compound & symmetry & case & theory & remark & formation energy [eV per atom] \\
\hline
Mo5Ag2 & C2/m & - & BEEF-vdW & doubtful: it includes the strain energy of another functional's geometry & 0.49 \\
Sr$_2$ZrTiO$_6$ & #99 & - & MACE-MPA-0 (machine-learned potential) & - & -3.31 \\
MgSnZn$_2$O$_4$ & #10 & - & RPA@r2SCAN & - & -1.61 \\
MnPd$_2$Al$_4$ & #166 & magnetic ordering: ferromagnetic & DFT-LDA & doubtful: it includes the strain energy of another functional's geometry & -0.61 \\
Pb$_5$CdSe$_3$S$_3$ & #123 & - & DFT (PBEsol) & - & -0.52 \\
VSnGe & #151 & - & r2SCAN meta-GGA & doubtful: it includes the strain energy of another functional's geometry & 0.07 \\
Ge$_3$SnSeTe$_3$ & #160 & - & optB88-vdW & doubtful: it includes the strain energy of another functional's geometry & -0.22 \\
Ga$_4$Al$_3$PAs$_6$ & #160 & - & DFT-LDA & doubtful: it includes the strain energy of another functional's geometry & -0.41 \\
CoTeBr & #156 & - & r2SCAN+rVV10 & - & -0.41 \\
GeAs$_2$O$_7$ & #176 & - & HSE06 hybrid DFT & - & -1.35 \\
Cd$_2$BiSbO$_6$ & #148 & - & DFT (PBEsol) & - & -1.31 \\
NiAs-type zirconium monotelluride & #194 & - & DFT (PBEsol) & - & -0.94 \\
YFeC$_2$ & #129 & - & OFR2 & doubtful: it includes the strain energy of another functional's geometry & -0.31 \\
ZnSbP & R3m & - & DFT (PBEsol) & - & 0.14 \\
BaCaSbH & #186 & - & DFT (PBEsol) & - & -0.81 \\
Rb$_2$Ag$_2$TiSe$_4$ & #21 & - & PET-MAD-S 1.6 (machine-learned potential) & - & -1.09 \\